Computed values

1. oxygen vacancy in amorphous gallium–zinc oxide (Ga:Zn atomic ratio 5:1), mean over samples: DD-PBE0 + transition-state theory with r2SCAN prefactors (remark: a learned potential made the glass; not checked against measurements) log10 D (cm²/s) at 100 °C, E_F at the CBM, with trapping in charge state 0 -46.8, log10 D (cm²/s) at 200 °C, E_F at the CBM, with trapping in charge state 0 -37.0, log10 D (cm²/s) at 300 °C, E_F at the CBM, with trapping in charge state 0 -30.6, log10 D (cm²/s) at 400 °C, E_F at the CBM, with trapping in charge state 0 -26.1
2. amorphous HfO2 surface bearing 6.7 OH groups per nm², reaction OH* + tBuCOOH → O2CtBu* + H2O (tBuCOOH = pivalic acid), 1.19 nm² cell, gas at 10 Pa: transition-state theory on optB88-vdW//r2SCAN+rVV10 (remark: not checked against measurements; an upper limit; one patch of a glass that a learned potential made; other bonds change too; with estimated vibrations) Arrhenius desorption energy E_des of the gaseous product, T = 250 °C 0.97 eV, log10 k_des (k_des in s⁻¹) for the gaseous product at 250 °C 6.7
3. reaction 5 Al(C2H5)3(g) + TaF5(g) → Ta(s) + 5 Al(C2H5)2F(g) + 5/2 C2H4(g) + 5/2 C2H6(g): RPBE//rev-vdW-DF2 (remark: this method missed its lab check, putting depositions too far uphill) reaction energy without zero-point or thermal corrections -1.74 eV, Gibbs free energy of reaction at 200 °C and 1 bar partial pressure of each gas -4.54 eV, Gibbs free energy of reaction at 300 °C and 1 bar partial pressure of each gas -5.11 eV, Gibbs free energy of reaction at 400 °C and 1 bar partial pressure of each gas -5.66 eV
4. CF4_ads on rhodium (211): optB88-vdW//rev-vdW-DF2 (remark: the same calculation in rev-vdW-DF2 missed its lab check on binding energies) harmonic-oscillator adsorption free energy at 10 Pa, 200 °C 0.79 eV, harmonic-oscillator adsorption free energy at 10 Pa, 300 °C 0.99 eV, harmonic-oscillator adsorption free energy at 10 Pa, 400 °C 1.19 eV
5. the gas-phase dissociative electron attachment e⁻ + SbOF2 → SbOF⁻ + F: PBE0-D3(BJ)//ωB97X-D3(BJ) (remark: not checked against measurements) 0 K thermochemical threshold energy 1.33 eV
6. dimer-reconstructed (100) face of Si0.5Ge0.5 with OH bound to each dimer's silicon atom and H to its germanium partner, alternating sides along the row, etch step (*Ge)(*GeH)(*Si)Si(OH) + HF(g) + H2O(g) → (*GeH)(*Si)SiF(OH) + *GeH + H2O(g) (HF breaking the Si-Ge back bond, with H2O as the proton's relay), at the Si that starts bonded to O at 1.66, Si at 2.36, Ge at 2.39 and Ge at 2.47 Å, whose 2.39 Å bond breaks, 1.22 nm² cell: r2SCAN+rVV10 (remark: its k-points omit Γ, so the gap may be too wide; one random arrangement of the alloy) pre-reaction highest occupied energy level of the slab with respect to vacuum -4.72 eV, pre-reaction lowest unoccupied energy level of the slab with respect to vacuum -3.24 eV, top of the slab's occupied states relative to vacuum at the end of the step, with any evolved gas removed -4.84 eV
7. 3C-SiC (F-43m) with Ga on 1.56% of the C sites (7.6×10²⁰ cm⁻³), periodic array of neutral dopants, at the undoped r2SCAN lattice, no spin-orbit coupling: LAK on r2SCAN geometries (remark: not checked against measurements) theoretical mean energy of the lowest majority-spin impurity band in the gap (above the valence band edge) 0.75 eV, theoretical bottom of the lowest majority-spin impurity band in the gap (above the valence band edge) 0.58 eV, theoretical top of the lowest majority-spin impurity band in the gap (above the valence band edge) 1.18 eV, lowest in-gap impurity-band filling (majority spin) 100 %, share on Ga of the lowest majority-spin impurity band in the gap 31 %, share on Ga's neighbors of the lowest majority-spin impurity band in the gap 26 %
8. 4-layer stack of InSe in AbbA CaaC AccA CbbC stacking, sites lettered from the bottom, anions in capitals: LDA (remark: not checked against measurements) mean on-site electrostatic potential of layer 2 with respect to that of layer 1 (layers labeled from the bottom) 33.7 mV, mean on-site electrostatic potential of layer 3 with respect to that of layer 2 (layers labeled from the bottom) 0.0 mV, mean on-site electrostatic potential of layer 4 with respect to that of layer 3 (layers labeled from the bottom) -33.8 mV